r²SCAN+rVV10 predicts that the reaction Hf-O + H2 → Hf-H + H-O of one molecule with one Hf-O bond in HfAl2O5 (amorphous) (at one 2.07 Å bond picked for a low product, with the attacked Hf bonded to 7 O, and the leaving O to 2 Al and 1 Hf at angles of 103° and 104° to the bond) (remark: a learned potential made the glass) has a calculated gap of the cell at Γ (before the molecule comes) of 4.63 eV and a calculated gap of the cell at Γ (with the molecule beside it, before it reacts) of 4.71 eV.

PBE0-D3(BJ) on r²SCAN+rVV10 geometries predicts that the reaction Si-N + HBr → Si-Br + H-N of one molecule with one Si-N bond in Hf2Si2O5N2 (amorphous) (at one 1.78 Å bond picked for a low transition state, with the attacked Si bonded to 2 O and 2 N, and the leaving N to 1 Si and 3 Hf at angles of 98°, 112° and 136° to the bond) (remark: a learned potential made the glass) has a calculated gap of the cell at Γ (before the molecule comes) of 4.96 eV, a calculated gap of the cell at Γ (with the molecule beside it, before it reacts) of 4.97 eV and a calculated gap of the cell at Γ (in the product) of 5.14 eV.

PBE0-D3(BJ) on r²SCAN+rVV10 geometries predicts that the reaction Al-O + H2 → Al-H + H-O of one molecule with one Al-O bond in LaAlO3 (amorphous) (at one 1.76 Å bond picked as typical, with the attacked Al bonded to 4 O, and the leaving O to 2 Al and 1 La at angles of 113° and 125° to the bond) (remark: a learned potential made the glass; the attacked bond doesn't fully break) has a calculated gap of the cell at Γ (at the transition state) of 5.88 eV and a calculated gap of the cell at Γ (in the product) of 5.74 eV.

r²SCAN+rVV10 gives the reaction Ge-Se + HF → Ge-F + H-Se of one molecule with one Ge-Se bond in GeSe (amorphous) (at one 2.37 Å bond picked for a low transition state, with the attacked Ge bonded to 2 Se and 2 Ge, and the leaving Se to 2 Ge at an angle of 113° to the bond) (remark: a learned potential made the glass; the highest of 2 saddles; the attacked bond doesn't fully break) a calculated gap of the cell at Γ (at the transition state) of 1.01 eV.

r²SCAN+rVV10 gives the reaction Si-O + HBr → Si-Br + H-O of one molecule with one Si-O bond in HfSiO4 (amorphous) (at one 1.6 Å bond picked for a low transition state and for a low product, with the attacked Si bonded to 4 O, and the leaving O to 2 Si at an angle of 130° to the bond) (remark: a learned potential made the glass; the highest of 2 saddles; the attacked bond doesn't fully break; a higher saddle may lie on the way) a calculated gap of the cell at Γ (at the transition state) of 4.76 eV.

PBE0-D3(BJ) on r²SCAN+rVV10 geometries gives the reaction S-S + CH3OH → S-OCH3 + H-S of one molecule with one S-S bond in GeS2 (amorphous) (at one 2.05 Å bond picked as typical, with the attacked S bonded to 1 S and 1 Ge, and the leaving S to 1 S and 1 Ge at an angle of 101° to the bond) (remark: a learned potential made the glass) a calculated gap of the cell at Γ (before the molecule comes) of 3.00 eV, a calculated gap of the cell at Γ (with the molecule beside it, before it reacts) of 2.99 eV and a calculated gap of the cell at Γ (in the product) of 2.98 eV.

PBE0-D3(BJ) on r²SCAN+rVV10 geometries predicts that the reaction Sn-O + H2O → Sn-OH + H-O of one molecule with one Sn-O bond in SnO2 (amorphous) (at one 2.05 Å bond picked as typical, with the attacked Sn bonded to 6 O, and the leaving O to 3 Sn at angles of 102° and 130° to the bond) (remark: a learned potential made the glass; the attacked bond doesn't fully break) has a calculated gap of the cell at Γ (at the transition state) of 2.94 eV and a calculated gap of the cell at Γ (in the product) of 3.21 eV.

PBE0-D3(BJ) on r²SCAN+rVV10 geometries gives the reaction Na-O + HF → Na-F + H-O of one molecule with one Na-O bond in Na2Si2O5 (amorphous) (at one 2.55 Å bond picked for a low transition state, with the attacked Na bonded to 5 O, and the leaving O to 1 Si and 3 Na at angles of 84°, 89° and 161° to the bond) (remark: a learned potential made the glass; the molecule falls apart with no barrier; the attacked bond doesn't fully break) a calculated gap of the cell at Γ (in the product) of 6.18 eV.

PBE0-D3(BJ) on r²SCAN+rVV10 geometries predicts that the reaction Si-Si + H2S → Si-SH + H-Si of one molecule with one Si-Si bond in a-Si:H with 10 at.% H (H12Si108 model) (at one 2.36 Å bond picked as typical, with the attacked Si bonded to 4 Si, and the leaving Si to 4 Si at angles of 88°, 102° and 111° to the bond) (remark: a learned potential made the glass) has a calculated gap of the cell at Γ (before the molecule comes) of 2.23 eV, a calculated gap of the cell at Γ (with the molecule beside it, before it reacts) of 2.32 eV, a calculated gap of the cell at Γ (at the transition state) of 2.13 eV and a calculated gap of the cell at Γ (in the product) of 1.60 eV.

PBE0-D3(BJ) on r²SCAN+rVV10 geometries predicts that the reaction Si-H + H2 → Si-H + H2 of one molecule with one Si-H bond in silicon-rich hydrogenated amorphous silicon nitride (SiN:H) with 13% H (modelled as Si52N56H16) (at one 1.46 Å bond picked as typical, with the attacked Si bonded to 1 H, 2 N and 1 Si, and the leaving H to 1 Si) (remark: the glass is a bond-switching model) has a calculated gap of the cell at Γ (before the molecule comes) of 3.99 eV, a calculated gap of the cell at Γ (with the molecule beside it, before it reacts) of 4.03 eV, a calculated gap of the cell at Γ (at the transition state) of 3.98 eV and a calculated gap of the cell at Γ (in the product) of 4.00 eV.

PBE0-D3(BJ) on r²SCAN+rVV10 geometries gives the reaction Si-O + H2S → Si-SH + H-O of one molecule with one Si-O bond in organosilicate glass (SiCOH) with CH2 as a quarter of its bridges (modelled as Si32C16O48H32) (at one 1.62 Å bond picked as typical, with the attacked Si bonded to 3 O and 1 C, and the leaving O to 2 Si at an angle of 133° to the bond) (remark: the glass is a bond-switching model; the attacked bond doesn't fully break) a calculated gap of the cell at Γ (at the transition state) of 5.81 eV and a calculated gap of the cell at Γ (in the product) of 5.97 eV.